Relaxed structures from a DFT study of the etch step CCl4(g) → CCl3 (near the surface, with no covalent bond to it) + Cl (on 1 In) (CCl4 breaking its C-Cl bond) on bare InP(110)

They can include metastable forms and reference structures, such as a clean host or a free molecule. Learned potentials proposed many of the starting structures, and made any amorphous part.

A slab (CCl4In30P30), relaxed in r2SCAN+rVV10 with the first 24 atoms held:
65
Lattice="12.4857 0 0 0 11.7716 0 0 0 27.5" pbc="T T F"
P 2.082 1.655 6
P 6.243 1.657 6.001
P 10.404 1.655 6
P 2.081 7.543 6.002
P 6.243 7.545 6.001
P 10.405 7.543 6.002
In 0 0.414 6.651
In 4.163 0.413 6.651
In 8.323 0.413 6.651
In 0 6.3 6.651
In 4.162 6.301 6.651
In 8.323 6.301 6.651
In 2.083 2.927 8.23
In 6.243 2.928 8.231
In 10.403 2.927 8.23
In 2.08 8.813 8.234
In 6.243 8.815 8.232
In 10.406 8.813 8.234
P 0 4.403 8.308
P 4.162 4.407 8.311
P 8.323 4.407 8.311
P 0 10.293 8.313
P 4.161 10.292 8.313
P 8.325 10.292 8.313
In 0 0.009 10.393
In 4.162 0.011 10.393
In 8.322 0.009 10.393
P 2.081 1.507 10.385
P 6.243 1.509 10.39
P 10.404 1.507 10.389
In 0.001 5.893 10.387
In 4.162 5.897 10.389
In 8.326 5.897 10.39
P 2.081 7.395 10.393
P 6.244 7.393 10.386
P 10.407 7.395 10.392
In 2.088 2.918 12.544
In 10.403 2.926 12.545
P 0.002 4.396 12.458
P 4.164 4.403 12.463
P 8.321 4.405 12.467
In 6.237 8.819 12.534
In 10.406 8.818 12.546
P 0.003 10.293 12.476
P 4.161 10.3 12.469
P 8.322 10.294 12.474
In 6.242 2.92 12.553
In 2.085 8.816 12.552
In 0.006 0.421 14.131
In 8.321 0.419 14.135
In 4.149 6.296 14.12
In 8.328 6.302 14.119
In 12.476 6.288 14.114
In 4.165 0.37 14.2
P 2.083 1.665 14.773
P 6.245 1.662 14.783
P 10.406 1.658 14.78
P 2.066 7.528 14.777
P 6.236 7.538 14.761
P 10.405 7.542 14.778
Cl 4.413 10.066 16.439
Cl 1.746 10.588 17.486
C 3.471 10.767 17.813
Cl 3.895 0.695 17.996
Cl 3.899 9.87 19.27

A slab (CCl4In30P30), relaxed in r2SCAN+rVV10 with the first 24 atoms held:
65
Lattice="12.4857 0 0 0 11.7716 0 0 0 27.5" pbc="T T F"
P 2.082 1.655 6
P 6.243 1.657 6.001
P 10.404 1.655 6
P 2.081 7.543 6.002
P 6.243 7.545 6.001
P 10.405 7.543 6.002
In 0 0.414 6.651
In 4.163 0.413 6.651
In 8.323 0.413 6.651
In 0 6.3 6.651
In 4.162 6.301 6.651
In 8.323 6.301 6.651
In 2.083 2.927 8.23
In 6.243 2.928 8.231
In 10.403 2.927 8.23
In 2.08 8.813 8.234
In 6.243 8.815 8.232
In 10.406 8.813 8.234
P 0 4.403 8.308
P 4.162 4.407 8.311
P 8.323 4.407 8.311
P 0 10.293 8.313
P 4.161 10.292 8.313
P 8.325 10.292 8.313
In 0 0.004 10.398
In 4.161 -0.001 10.407
In 8.323 0.001 10.396
P 2.082 1.499 10.381
P 6.243 1.498 10.382
P 10.402 1.499 10.384
In 0 5.897 10.383
In 4.167 5.903 10.386
In 8.325 5.905 10.387
P 2.083 7.396 10.388
P 6.244 7.404 10.396
P 10.408 7.401 10.392
P 4.168 4.395 12.448
P 12.483 4.387 12.44
In 2.087 2.918 12.53
In 6.252 2.926 12.525
In 10.402 2.916 12.536
P 8.33 4.407 12.457
In 2.084 8.816 12.543
P 0.004 10.295 12.486
P 4.159 10.305 12.508
P 8.322 10.288 12.478
In 6.233 8.817 12.562
In 10.408 8.817 12.551
In 0.015 0.421 14.146
In 8.332 0.417 14.13
In 4.173 6.275 14.116
In 8.313 6.292 14.12
In 12.44 6.265 14.103
In 4.16 0.412 14.207
P 2.06 7.472 14.728
P 2.077 1.696 14.772
P 6.264 1.681 14.756
P 10.412 1.661 14.778
P 6.237 7.533 14.786
P 10.394 7.534 14.779
Cl 2.654 9.709 16.789
Cl 4.546 0.066 17.338
C 3.152 10.925 18.002
Cl 1.822 0.267 18.327
Cl 3.647 10.12 19.493

A slab (CCl4In30P30), relaxed in r2SCAN+rVV10 with the first 24 atoms held:
65
Lattice="12.4857 0 0 0 11.7716 0 0 0 27.5" pbc="T T F"
P 2.082 1.655 6
P 6.243 1.657 6.001
P 10.404 1.655 6
P 2.081 7.543 6.002
P 6.243 7.545 6.001
P 10.405 7.543 6.002
In 0 0.414 6.651
In 4.163 0.413 6.651
In 8.323 0.413 6.651
In 0 6.3 6.651
In 4.162 6.301 6.651
In 8.323 6.301 6.651
In 2.083 2.927 8.23
In 6.243 2.928 8.231
In 10.403 2.927 8.23
In 2.08 8.813 8.234
In 6.243 8.815 8.232
In 10.406 8.813 8.234
P 0 4.403 8.308
P 4.162 4.407 8.311
P 8.323 4.407 8.311
P 0 10.293 8.313
P 4.161 10.292 8.313
P 8.325 10.292 8.313
In 0.003 0.01 10.392
In 4.163 0.01 10.393
In 8.324 0.009 10.393
P 2.082 1.509 10.39
P 6.244 1.506 10.385
P 10.407 1.506 10.389
In 4.163 5.897 10.388
In 8.324 5.898 10.388
In 12.484 5.893 10.387
P 2.08 7.391 10.387
P 6.243 7.397 10.393
P 10.406 7.396 10.392
In 6.237 2.92 12.542
In 10.408 2.926 12.545
P 0.004 4.405 12.467
P 4.161 4.403 12.462
P 8.324 4.395 12.457
In 2.089 8.82 12.534
In 10.407 8.818 12.548
P 0.004 10.295 12.475
P 4.165 10.301 12.47
P 8.323 10.293 12.477
In 2.083 2.92 12.553
In 6.24 8.815 12.554
In 0.004 0.42 14.137
In 8.318 0.422 14.131
In 4.175 6.295 14.12
In 8.335 6.285 14.113
In 12.483 6.303 14.119
In 4.16 0.372 14.201
P 2.081 1.664 14.784
P 6.242 1.668 14.772
P 10.404 1.658 14.781
P 2.089 7.538 14.761
P 6.259 7.524 14.777
P 10.404 7.541 14.779
Cl 3.922 10.056 16.439
Cl 6.616 10.567 17.426
C 4.898 10.741 17.796
Cl 4.479 0.667 18.009
Cl 4.508 9.828 19.254
